Crystal & Symmetry & Case & Method & Ionization potential (IP) [eV] \\
\hline
Pb3Sn2Se5 & - & (010) film, about 9 Å thick ({100} on the underlying cubic axes) & HSE12+SOC & 4.45 \\
ordered AlP$_{0.2}$Sb$_{0.8}$ & R3m & (11$\bar{2}$0) surface, film 8.5 angstroms in thickness & N12 & 4.69 \\
Pb2CdSe2Te & P-3m1 & (11-20) surface, 8.6 Å film & WC & 4.86 \\
Ca$_{2}$MgO$_{3}$ & P$\bar{3}$m1 & (11$\bar{2}$0) surface, film 4.9 angstroms in thickness & DFT (r2SCAN) & 3.77 \\
PbGeTeO$_{6}$ & P312 & (11$\bar{2}$0) surface, film 7.7 angstroms in thickness & DFT-PBEsol & 7.18 \\
TeSe$_{2}$ & C2/m & nanosheet, 3-layer stack & rVV10 & 4.99 \\
Cs$_{2}$PdH$_{2}$ & Pnnm & (001) surface, film 8.1 angstroms in thickness & r2SCAN+SOC & 2.90 \\
Sr$_{2}$ScSbO$_{6}$ & P2$_{1}$/c & (010) surface, film 11.4 angstroms in thickness & WC & 5.77 \\